Crystal  Case  Functional  Remark  ¹⁷O quadrupolar coupling constant C_Q [MHz]
InGaZnO₄ (amorphous, low density, 5.53 g/cm³)  O atom (bonded to 1 In, 1 Ga and 1 Zn at 1.89 to 2.04 Å), defect-free, quenched sample 7  r2SCAN with semicore states  such values missed their lab check; a learned potential made the glass  4.28